Computed values

Crystal	Space group	Case	Functional	Remark	Result
Rh₇Co₂	P-31m	-	r2SCAN+rVV10	not the ground state	near-Fermi-level density of states (DOS, window half-width ≈ 0.2 eV) 1.215 states/eV per atom; near-EF spin polarization -4.63 %; max. atomic spin moment ms 2.236 μ_B
VRuNiGa	I-4m2	-	DFT (r2SCAN)	-	near-Fermi-level density of states (DOS, window half-width ≈ 0.2 eV) 0.574 states/eV per atom; mean carrier speed at the Fermi energy 1.729 10⁵ m/s
Rh₂Co₃Ni(11-20) slab	P3m1	6.4 Å film	DFT-PBEsol	-	near-Fermi-level density of states (DOS, window half-width ≈ 0.2 eV) 1.458 states/eV per atom; near-EF spin polarization -35.77 %; max. atomic spin moment ms 1.961 μ_B
AlB2-type zirconium boride	P6/mmm	-	r2SCAN+SOC	-	near-Fermi-level density of states (DOS, window half-width ≈ 0.2 eV) 0.102 states/eV per atom
Pt₈In	I4/mmm	-	DFT-PBEsol	-	near-Fermi-level density of states (DOS, window half-width ≈ 0.2 eV) 0.974 states/eV per atom
CoCu2Al3	P3m1	-	vdW-DF-cx	-	near-Fermi-level density of states (DOS, window half-width ≈ 0.2 eV) 0.493 states/eV per atom; near-EF spin polarization -6.92 %; max. atomic spin moment ms 0.505 μ_B
La4N2O	R-3m	(11-20) surface, 9.1 Å film	vdW-DF-cx	-	near-Fermi-level density of states (DOS, window half-width ≈ 0.2 eV) 0.571 states/eV per atom
ZrTaC₂(010) slab	C2/m	4.8 Å film	DFT-PBEsol	-	near-Fermi-level density of states (DOS, window half-width ≈ 0.2 eV) 0.438 states/eV per atom